First-principles data

HSE06-D3(BJ)//r2SCAN+rVV10 gives the etch step (*O)SiF3 + COF2(g) → *OCOF + SiF4(g) (COF2 breaking the last Si-O back bond; once the site has reacted with 2 HF) on amorphous SiO2 slab carrying 4.1 F atoms per nm² of surface (at the Si atom initially coordinated to three F at 1.56, 1.57 and 1.57 Å and one O at 1.60 Å, breaking the 1.60 Å bond, 1.45 nm² supercell) (remark: not checked against measurements; one patch of a glass that a learned potential made; one site of one small amorphous model; the surface is metastable, as it has a lower form) an adsorption energy ΔE_ads of the unreacted species (more negative = more strongly bound) of -0.31 eV, a net energy change from isolated reactants to isolated products of 0.23 eV, an energy of reaction for the most favourable site examined, with reactants and products at infinite separation of -0.30 eV and a ΔE (separated reactants → adsorbed products) of -0.16 eV.

HSE06-D3(BJ)//r2SCAN+rVV10 predicts that the etch step (*Ge)GeCl3 + Cl(g) → *Ge• + GeCl4(g) (Cl• breaking the last Ge-Ge back bond; once the site has reacted with 2 HCl) on Ge(111):H with one H per top Ge (cell area 1.25 nm²) (remark: not checked against measurements; without the halogen atom's spin-orbit coupling) has an adsorption energy E_ads prior to reaction, with negative values for exothermic adsorption of -0.29 eV.